GGA-PBEsol gives tantala (space group Cmmm) (under uniaxial strain of +1% in the [010] direction) a calculated electronic band gap of 2.16 eV. In experiments on unstrained Ta2O5 (phase not stated), the band gap is 4.2 eV (300 K).